First-principles data

MgCd₂SSe₂ (space group Imm2), (100) slab, 12.6 Å slab
functional: HSE12
EA: 3.8 eV

Ga₄Al₂N₃As₃ (space group R3)
functional: SevenNet-l3i5 (machine-learned potential)
volume: 17 Å^3/atom

CrRh (space group Cmmm), (100) slab, 11.4 Å slab
functional: mBEEF
electron work function: 4.8 eV

In₃Ga₂P₅ (space group Cm)
functional: DFT (r2SCAN)
volume: 23 Å^3/atom

TaNbV₂N₄ (space group P-6m2), nitrogen-site oxygen (O_{N}) (next to 3 Ta and 3 V), substitution level 1/16
functional: DFT (PBEsol)
density of states N(E) averaged over approximately EF ± 0.4 eV: 0.331 states/eV per atom

CdHg₃S₂Te₂ (space group R3m), (11-20) slab, 10.9 Å slab
functional: hybrid DFT (HSE06)
remark: doubtful: it includes the strain energy of another functional's geometry
surface energy γ: 0.1 J m-2

BaCaMg₂P₂H₂ (space group Imma)
functional: PET-OMat-S (machine-learned potential)
polycrystalline transverse sound velocity: 2.745 km s⁻¹
elastic-constant Debye temperature TD: 333.9 K

La₂NTe (space group Cccm), neutral nitrogen-site vacancy (VN), relative to the pure elements, supercell of 32 atoms
functional: DFT (r2SCAN)
defect formation energy: 3.6 eV

Zr₂Pd₂InSb (space group I-42d)
functional: hybrid DFT (HSE06)
theoretical energy band gap: 0.7 eV

wolframite-type NiMoO₄, (001) slab, 4.9 Å slab
functional: hybrid DFT (HSE06)
remark: not the ground state
total magnetic moment per atom: 0.3 μB/atom

Hf₂PdSi₂ (space group C2/m), (100) slab, 13.4 Å slab
functional: r2SCAN-L
remark: doubtful: it includes the strain energy of another functional's geometry
surface energy γ: 2.0 J m-2

Ta₄Se₃S₅ (space group Cm)
functional: DFT (r2SCAN)
density of states N(E) averaged over approximately EF ± 0.4 eV: 0.438 states/eV per atom

NbSeI (space group F-43m), (110) slab, 9.4 Å slab
functional: hybrid DFT (HSE06)
EA: 4.7 eV

Sc₃Ir₂Ni (space group P-3m1), iridium-site palladium (PdIr) (site 2 of 3), substitution level 1/12
functional: MACE-MPA-0 (machine-learned potential)
substitution energy: 0.1 eV

Ta₄N₅, (100) film, thickness ≈ 14 Å
functional: DFT (PBEsol)
theoretical energy band gap: 0.0 eV

CoCl₃ (space group C2/m), cobalt-site iridium (IrCo), substitution level 1/8
functional: PBEsol0
theoretical maximum bandgap in the neighbourhood of the Fermi energy: 3.237 eV
theoretical HOMO-LUMO gap: 3.237 eV

Co₃NiAu₂Cu₂N₂ (space group Fmmm)
functional: DFT (PBEsol)
density of states N(E) averaged over approximately EF ± 0.4 eV: 0.785 states/eV per atom
near-EF spin polarization: -46.24 %
largest local spin magnetic moment μ_spin: 1.086 μB
E_mix (ref. Ni₂AuCuN and Co₂AuCuN, both P4/mmm): 3.998 meV per atom

Sc₂Se₃ (space group C2/c), neutral selenium-site vacancy (VSe) (site 2 of 2), 30-atom simulation cell, Se-rich chemical potentials
functional: r2SCAN+rVV10
remark: doubtful: it includes the strain energy of another functional's geometry
defect formation energy: 4.1 eV

Cd₆S₂Se₃Te (space group P31m), (10-10) slab, 19.3 Å slab
functional: PBEsol+D3(BJ)
remark: doubtful: it includes the strain energy of another functional's geometry
surface energy γ: 0.5 J m-2

Zr₅NbC₆ (space group C2/m), (010) slab, 14.7 Å slab
functional: optPBE-vdW
electron work function: 3.4 eV

Sc₃Pt₂Sn₃ (space group P31m), neutral scandium self-interstitial (Scᵢ), 24-atom host supercell
functional: DFT (PBEsol)
density of states N(E) averaged over approximately EF ± 0.4 eV: 0.492 states/eV per atom

Ir₃Rh (space group Pm-3m), (111) slab, 4.4 Å slab
functional: DFT (LDA)
remark: doubtful
density of states N(E) averaged over approximately EF ± 0.2 eV: 1.396 states/eV per atom

GeGaSbSe (space group P3m1), sheet, number of layers: 2
functional: optB86b-vdW
theoretical lowest direct band-gap energy E_dir: 0.298 eV

MgScPt₄Si₂ (space group Amm2), neutral silicon-site vacancy (VSi) (9-fold site), 24-atom host supercell
functional: r2SCAN+D3(BJ)-ATM
density of states N(E) averaged over approximately EF ± 0.4 eV: 0.329 states/eV per atom